DFT results

Crystal, Space group, System, Theory, Remark, Result
YAl3N4, Cm, "point defect Ni_Y, ordered alloy", hybrid DFT (HSE06), this method missed its lab check on levels, "no-phonon line energy for electron trapping by the defect in charge state 0 1.91 eV; lattice relaxation energy for electron capture by the 0 charge state 0.63 eV; mean phonon energy ħω for electron capture at q = 0 83 meV; lower limit on the Huang–Rhys factor for electron capture by a center of charge 0 7.7; classical electron capture barrier ΔE_b (initial charge 0) 0.65 eV; free-to-bound emission peak (radiative electron capture, initial q = 0) 1.28 eV"
monoclinic HfO2, P21/c, Pd on Hf's site, r2SCAN with HSE06 band edges, a charge may not be stable, no-phonon line energy for electron trapping by the defect in charge state -1 3.12 eV; lattice relaxation energy for electron capture by the -1 charge state 1.91 eV; mean phonon energy ħω for electron capture at q = -1 41 meV; classical electron capture barrier ΔE_b (initial charge -1) 0.19 eV; luminescence band width at 300 K for capture of an electron by the defect with charge -1 0.81 eV
zinc-blende BP, F-43m, Sn on P's site, hybrid DFT (HSE06), not checked against measurements, no-phonon line energy for electron trapping by the defect in charge state 0 1.50 eV
β-Si3N4, -, point defect Al_i, r2SCAN with HSE06 band edges, a lower state may be missing; the guest may have taken a host atom's site, "zero-phonon transition energy for hole capture by the q = 0 defect 3.07 eV; reorganisation energy λ for hole capture by a centre of charge 0 0.93 eV; mean phonon energy ħω for hole capture at q = 0 54 meV; lower bound to the Huang-Rhys S factor for hole capture at a centre in charge state 0 17.1; ΔE_b (classical, nonradiative hole capture, q = 0) 1.24 eV; luminescence band width at 300 K for capture of a hole by the defect with charge 0 0.60 eV"
tetragonal PbTiO3, P4mm, As on Pb's site, hybrid DFT (HSE06), this method missed its lab check on levels, "zero-phonon transition energy for hole capture by the q = 0 defect 2.77 eV; reorganisation energy λ for hole capture by a centre of charge 0 0.90 eV; mean phonon energy ħω for hole capture at q = 0 76 meV; lower bound to the Huang-Rhys S factor for hole capture at a centre in charge state 0 11.9; ΔE_b (classical, nonradiative hole capture, q = 0) 0.97 eV; PL band maximum ħω_max for radiative capture of a VBM hole in charge state 0 1.87 eV"
α-Al2O3, R-3c, interstitial C, r2SCAN with HSE06 band edges, a lower state may be missing, "zero-phonon transition energy for hole capture by the q = 0 defect 4.08 eV; reorganisation energy λ for hole capture by a centre of charge 0 1.61 eV; mean phonon energy ħω for hole capture at q = 0 93 meV; ΔE_b (classical, nonradiative hole capture, q = 0) 0.95 eV; luminescence band width at 300 K for capture of a hole by the defect with charge 0 0.94 eV"
hexagonal La2O3, -, point defect Mo_i, DD-RSH-CAM, a lower state may be missing; this method missed its lab check on levels, no-phonon line energy for electron trapping by the defect in charge state +4 3.50 eV; lattice relaxation energy for electron capture by the +4 charge state 2.70 eV; mean phonon energy ħω for electron capture at q = +4 38 meV; lower limit on the Huang–Rhys factor for electron capture by a center of charge +4 70.3; classical electron capture barrier ΔE_b (initial charge +4) 0.06 eV
2H-AlN, -, vanadium substituting for Al, r2SCAN with HSE06 band edges, this method missed its lab check on levels, no-phonon line energy for electron trapping by the defect in charge state +1 2.99 eV; lattice relaxation energy for electron capture by the +1 charge state 0.75 eV; mean phonon energy ħω for electron capture at q = +1 92 meV; lower limit on the Huang–Rhys factor for electron capture by a center of charge +1 8.2; classical electron capture barrier ΔE_b (initial charge +1) 1.66 eV; luminescence band width at 300 K for capture of an electron by the defect with charge +1 0.64 eV
WO3, P21/c, Ru on W's site, hybrid DFT (HSE06), -, "no-phonon line energy for electron trapping by the defect in charge state 0 1.77 eV; lattice relaxation energy for electron capture by the 0 charge state 1.01 eV; mean phonon energy ħω for electron capture at q = 0 90 meV; classical electron capture barrier ΔE_b (initial charge 0) 0.14 eV; free-to-bound emission peak (radiative electron capture, initial q = 0) 0.76 eV; luminescence band width at 300 K for capture of an electron by the defect with charge 0 0.73 eV"
4H-SiC, P63mc, "point defect H_C, site 2a, first coordination shell 4 × Si, average site–Si distance 1.89 Å", r2SCAN with HSE06 band edges, -, "zero-phonon transition energy for hole capture by the q = 0 defect 2.02 eV; reorganisation energy λ for hole capture by a centre of charge 0 0.45 eV; mean phonon energy ħω for hole capture at q = 0 76 meV; lower bound to the Huang-Rhys S factor for hole capture at a centre in charge state 0 5.9; ΔE_b (classical, nonradiative hole capture, q = 0) 1.39 eV; luminescence band width at 300 K for capture of a hole by the defect with charge 0 0.46 eV"
In4AsP3, P-43m, "point defect N_i, ordered alloy", DD-RSH-CAM, a lower state may be missing; this method missed its lab check on levels, "no-phonon line energy for electron trapping by the defect in charge state +1 0.77 eV; lattice relaxation energy for electron capture by the +1 charge state 0.29 eV; mean phonon energy ħω for electron capture at q = +1 28 meV; lower limit on the Huang–Rhys factor for electron capture by a center of charge +1 10.4; classical electron capture barrier ΔE_b (initial charge +1) 0.20 eV; free-to-bound emission peak (radiative electron capture, initial q = +1) 0.48 eV"
monoclinic ZrO2, -, point defect Mn_i, DD-RSH-CAM, a lower state may be missing; this method missed its lab check on levels, "zero-phonon transition energy for hole capture by the q = +2 defect 3.42 eV; reorganisation energy λ for hole capture by a centre of charge +2 1.11 eV; mean phonon energy ħω for hole capture at q = +2 66 meV; lower bound to the Huang-Rhys S factor for hole capture at a centre in charge state +2 17.0; ΔE_b (classical, nonradiative hole capture, q = +2) 1.19 eV; PL band maximum ħω_max for radiative capture of a VBM hole in charge state +2 2.31 eV"
GeAsSe, Pnna, point defect Ni_i, DD-RSH-CAM, a lower state may be missing; this method missed its lab check on levels, zero-phonon transition energy for hole capture by the q = +1 defect 1.27 eV; reorganisation energy λ for hole capture by a centre of charge +1 0.20 eV; PL band maximum ħω_max for radiative capture of a VBM hole in charge state +1 1.07 eV; luminescence band width at 300 K for capture of a hole by the defect with charge +1 0.24 eV
rutile MgF2, P42/mnm, point defect Cl_F, DD-RSH-CAM, a charge may not be stable, "no-phonon line energy for electron trapping by the defect in charge state +1 9.63 eV; lattice relaxation energy for electron capture by the +1 charge state 1.61 eV; mean phonon energy ħω for electron capture at q = +1 59 meV; lower limit on the Huang–Rhys factor for electron capture by a center of charge +1 27.4; classical electron capture barrier ΔE_b (initial charge +1) 10.02 eV; free-to-bound emission peak (radiative electron capture, initial q = +1) 8.02 eV"
rutile (TiO2), -, point defect Li_i, hybrid DFT (HSE06), a lower state may be missing; this method missed its lab check on levels, "zero-phonon transition energy for hole capture by the q = 0 defect 3.22 eV; reorganisation energy λ for hole capture by a centre of charge 0 0.91 eV; mean phonon energy ħω for hole capture at q = 0 81 meV; lower bound to the Huang-Rhys S factor for hole capture at a centre in charge state 0 11.2; ΔE_b (classical, nonradiative hole capture, q = 0) 1.48 eV; PL band maximum ħω_max for radiative capture of a VBM hole in charge state 0 2.32 eV"
ZnInGaO4, R3m, point defect Ti_In, r2SCAN with HSE06 band edges + a polaron self-interaction correction, this method missed its lab check on levels, "zero-phonon transition energy for hole capture by the q = 0 defect 2.82 eV; reorganisation energy λ for hole capture by a centre of charge 0 0.75 eV; mean phonon energy ħω for hole capture at q = 0 64 meV; lower bound to the Huang-Rhys S factor for hole capture at a centre in charge state 0 11.7; ΔE_b (classical, nonradiative hole capture, q = 0) 1.42 eV; luminescence band width at 300 K for capture of a hole by the defect with charge 0 0.56 eV"
Al7BN8, Cm, "point defect La_B, ordered alloy", DD-RSH-CAM, the carriers may be the host's own, "no-phonon line energy for electron trapping by the defect in charge state +1 5.22 eV; lattice relaxation energy for electron capture by the +1 charge state 0.80 eV; mean phonon energy ħω for electron capture at q = +1 82 meV; lower limit on the Huang–Rhys factor for electron capture by a center of charge +1 9.8; classical electron capture barrier ΔE_b (initial charge +1) 6.13 eV; free-to-bound emission peak (radiative electron capture, initial q = +1) 4.42 eV"
ferroelectric LiNbO3, R3c, point defect H_i, DD-RSH-CAM, a lower state may be missing; not checked against measurements, "zero-phonon transition energy for hole capture by the q = 0 defect 5.13 eV; reorganisation energy λ for hole capture by a centre of charge 0 1.06 eV; mean phonon energy ħω for hole capture at q = 0 92 meV; lower bound to the Huang-Rhys S factor for hole capture at a centre in charge state 0 11.5; ΔE_b (classical, nonradiative hole capture, q = 0) 3.93 eV; PL band maximum ħω_max for radiative capture of a VBM hole in charge state 0 4.08 eV"
B4C, Cm, point defect Zn_i, r2SCAN with HSE06 band edges, a lower state may be missing, zero-phonon transition energy for hole capture by the q = 0 defect 1.91 eV; reorganisation energy λ for hole capture by a centre of charge 0 1.02 eV; luminescence band width at 300 K for capture of a hole by the defect with charge 0 0.62 eV
zincblende GaAs, -, point defect Mo_i, r2SCAN with HSE06 band edges, a lower state may be missing, "zero-phonon transition energy for hole capture by the q = 0 defect 0.76 eV; reorganisation energy λ for hole capture by a centre of charge 0 0.17 eV; mean phonon energy ħω for hole capture at q = 0 21 meV; lower bound to the Huang-Rhys S factor for hole capture at a centre in charge state 0 8.2; ΔE_b (classical, nonradiative hole capture, q = 0) 0.51 eV; luminescence band width at 300 K for capture of a hole by the defect with charge 0 0.23 eV"
2H-MoS2, -, point defect Rh_Mo, hybrid DFT (HSE06), -, "no-phonon line energy for electron trapping by the defect in charge state 0 0.77 eV; lattice relaxation energy for electron capture by the 0 charge state 0.14 eV; mean phonon energy ħω for electron capture at q = 0 23 meV; lower limit on the Huang–Rhys factor for electron capture by a center of charge 0 5.8; classical electron capture barrier ΔE_b (initial charge 0) 0.75 eV; free-to-bound emission peak (radiative electron capture, initial q = 0) 0.64 eV"
cristobalite-like GeSe2, I-42d, C on Se's site, r2SCAN+rVV10 with HSE06 band edges, -, "zero-phonon transition energy for hole capture by the q = -2 defect 1.48 eV; reorganisation energy λ for hole capture by a centre of charge -2 0.31 eV; mean phonon energy ħω for hole capture at q = -2 30 meV; lower bound to the Huang-Rhys S factor for hole capture at a centre in charge state -2 10.2; ΔE_b (classical, nonradiative hole capture, q = -2) 1.11 eV; luminescence band width at 300 K for capture of a hole by the defect with charge -2 0.31 eV"
Si-I, -, point defect Li_Si, DD-RSH-CAM, -, "zero-phonon transition energy for hole capture by the q = -1 defect 0.62 eV; reorganisation energy λ for hole capture by a centre of charge -1 0.13 eV; mean phonon energy ħω for hole capture at q = -1 44 meV; lower bound to the Huang-Rhys S factor for hole capture at a centre in charge state -1 3.0; ΔE_b (classical, nonradiative hole capture, q = -1) 0.44 eV; PL band maximum ħω_max for radiative capture of a VBM hole in charge state -1 0.49 eV"
alpha-As2Se3, -, "point defect Sn_As, 4e Wyckoff site, 3 Se neighbours, mean distance 2.42 Å", hybrid DFT (HSE06), a charge may not be stable; not checked against measurements, "no-phonon line energy for electron trapping by the defect in charge state 0 1.21 eV; lattice relaxation energy for electron capture by the 0 charge state 0.41 eV; mean phonon energy ħω for electron capture at q = 0 17 meV; lower limit on the Huang–Rhys factor for electron capture by a center of charge 0 24.3; classical electron capture barrier ΔE_b (initial charge 0) 0.39 eV; free-to-bound emission peak (radiative electron capture, initial q = 0) 0.80 eV"